Computed values

MnRb2Se2 (Ibam)
functional: DFT (PBE)
calculated energy band gap: 1.13 eV

ZnSiN2 (zinc silicon nitride) (R3m), on the lattice of ZnGeN2
functional: RPBE+U
calculated energy band gap: 0.64 eV